First-principles data

The reaction O-H* + HfCl4 → O-HfCl3* + HCl at a full inhibitor layer of (dimethylamino)trimethylsilane (bound by SiMe3(NMe2) + H* → SiC3H9* + C2H7N; 3.4 per nm²) on amorphous InGaZnO4 with 6.9 OH/nm² (1.16 nm² cell) was studied in rev-vdW-DF2//r²SCAN+rVV10 (remark: not checked against measurements; a product has no bond to the surface, and might desorb; a surface atom is drawn up, over an unknown barrier; one patch of a glass that a learned potential made; the slab has a lower form), where its reaction energy between isolated reactants and isolated products equals 0.88 eV.

An O atom (in a molecule with no bond to the surface; bonded to C; one of 6 alike) of intact adsorbed Mo(CO)6 on amorphous SiO2 with 4.1 OH groups/nm² (coverage 0.69 per nm²) was studied in HSE06 ΔSCF on r²SCAN+rVV10 geometries (remark: not checked against measurements; one small patch, and a learned potential made the glass; the surface is metastable, as it has a lower form), where its core-level O 1s binding-energy shift (relative to O bonded to C in gaseous hexacarbonylmolybdenum) equals -0.60 eV.